According to MACE-MPA-0 (machine-learned potential), GeMnNiPt in F-43m (remark: without LO-TO splitting) has a highest-frequency Γ mode without LO–TO splitting of 201 cm^-1.